compound, symmetry, system, functional, remark, "change in formation energy at a hydrostatic volume change of +1.5% (charge +1, Fermi level at the valence band top) [meV]", "change in formation energy at +2% biaxial strain in the (001) plane (charge +1, Fermi level at the valence band top) [meV]", "change in formation energy at +1% strain under uniaxial stress along [100] in the most favourable orientation (charge +1, Fermi level at the valence band top) [meV]"
4H-SiC, P63mc, "N on C's site next to N on C's site, in its lowest form at each charge", HSE, the pair may not be bound; a charge isn't stable at this strain; not checked against measurements, 99, 217, 28